Simulation summary

Task: estimate the PBEsol+DMFT result for A15 trivanadium silicide (Pm-3n, cubic) (shear strain of +1.5% between the [110] and [001] directions).
Answer: calculated band-gap energy 0.00 eV
Measurements on unstrained V3Si (Pm-3n) find a band gap of 0 eV (a metal, no gap).

Task: estimate the LAK result for La2P4O8BrCl (I4/mmm) (remark: doubtful: the gap is so narrow that the bands may be crossed or inverted).
Answer: calculated band-gap energy 0.06 eV

Q: What does GGA-PBEsol give for Cu8In3Sn (R3m)?
A: The calculated band-gap energy is 0.00 eV.

Q: What does r2SCAN-L give for trigonal Sc2BiSb (P3m1, trigonal) (P3m1 configuration, 25% heteroatomic pairs)?
A: The calculated band-gap energy is 0.00 eV.

Task: estimate the PBEsol+U+SOC result for tetragonal EuAg2Ga2 (I4/mmm, tetragonal).
Answer: calculated band-gap energy 0.00 eV

Q: What does revM11 give for orthorhombic Mg2ZnHgTe4 (Amm2, orthorhombic)?
A: The calculated band-gap energy is 5.56 eV.

Q: What does HSE06 give for tetragonal IrPtNi2Al4 (I4mm, tetragonal) (uniaxial ε_[110] = +3%, ε⊥ = 0)?
A: The calculated band-gap energy is 0.00 eV.

Task: estimate the PBEsol+DMFT result for monoclinic Ni8Sb2P (C2/m, monoclinic).
Answer: calculated band-gap energy 0.00 eV

Q: What does r²SCAN give for rhombohedral BaRuF6 (R-3m, rhombohedral) (remark: doubtful)?
A: The calculated band-gap energy is 0.63 eV.

Q: What does HSE06+D3(BJ) give for monoclinic C6N6S3 (P21, monoclinic)?
A: The calculated band-gap energy is 1.90 eV.

Q: What does ωB97X give for monoclinic arsenic monoselenide (P21/c, monoclinic) (pressure: 4 GPa)?
A: The calculated band-gap energy is 5.63 eV.
Experiment gives AsSe (amorphous) at ambient pressure an optical gap of 1.55 eV (298 K, photon energy where absorption coefficient is about 8 cm-1, optical transmission).

Task: estimate the HSE06 result for SnSi5C6 (P-4m2).
Answer: calculated band-gap energy 1.94 eV

Task: estimate the LDA result for C6H6Al2F2O4 (P-1).
Answer: calculated band-gap energy 3.37 eV

Q: What does HSE06 give for Ba3Ta2CrO9 (P-3m1) (+2% uniaxial strain along [0001])?
A: The calculated band-gap energy is 0.00 eV.

Q: What does r2SCAN+D3(BJ) give for AsO (C2/c) (at 3 GPa)?
A: The calculated band-gap energy is 1.59 eV.

Q: What does r2SCAN+D3(BJ) give for triclinic C18H14O2Se2 (P-1, triclinic) (at the lattice parameters of C18H14O2S2)?
A: The calculated band-gap energy is 0.73 eV.

Q: What does HSE06 give for CsCl-type IrAl (-0.75% [001] uniaxial strain)?
A: The calculated band-gap energy is 0.00 eV.

Q: What does evGW0@r2SCAN give for B8 baria (-0.8% equibiaxial strain in (11-20))?
A: The calculated band-gap energy is 3.93 eV.
Measurements on unstrained BaO (Fm-3m) find a band gap of 3.8 eV.

Task: estimate the r²SCAN result for trigonal Nb3TiGe2Sn2 (P3m1, trigonal).
Answer: calculated band-gap energy 0.00 eV

Task: estimate the DD-r2SCANH result for O1-nickel(IV) oxide (shear strain of +2.25% between the [11-20] and [1-100] directions) (remark: doubtful: the k-points may have missed a band edge, or a crossing of bands).
Answer: calculated band-gap energy 2.18 eV

Q: What does BEEF-vdW give for triclinic C18H12Br4 (P-1, triclinic) (pressure: 8 GPa)?
A: The calculated band-gap energy is 1.10 eV.

Task: estimate the GGA-PBEsol result for monoclinic Ru3Si4 (C2/m, monoclinic).
Answer: calculated band-gap energy 0.00 eV

Task: estimate the HSE06+D3 result for C30H20 (P-1).
Answer: calculated band-gap energy 2.15 eV

Task: estimate the vdW-DF-cx result for TiIr (P4/mmm) (-2.4% uniaxial strain along [001]).
Answer: calculated band-gap energy 0.00 eV
Experimentally, unstrained TiIr (phase not stated) has a band gap of 0 eV (a metal, no gap).